Cd2PbSTe2 (#156) by DD-RSH-CAM → calculated Eg^dir 2.188 eV
ottemannite Sn2S3, -1% biaxial strain in the (001) plane by DD-RSH-CAM+SOC → calculated Eg^dir 1.454 eV
BiPO4 (#63) by HSE06 → calculated Eg^dir 5.503 eV
ZnMg3SeTe3 (#8), +1.5% biaxial strain in the (100) plane by DSH → calculated Eg^dir 3.029 eV
GaS (Pnnm), -1% uniaxial strain along [100] by r2SCAN → calculated Eg^dir 2.462 eV [experimental value: unstrained GaS (phase not stated): smallest direct gap 3.05 eV (single crystal, 77 K)]
C40 CrSi2, -3.6% uniaxial strain along [0001], other dimensions held by PBEsol → calculated Eg^dir 0.491 eV [experimental value: unstrained CrSi2 (P6222): smallest direct gap 0.67 eV (optical absorption)]
B2PAs (#115), at 16 GPa by DD-RSH-CAM → calculated Eg^dir 1.894 eV
Cl (#64), at 4 GPa by mTASK → calculated Eg^dir 3.899 eV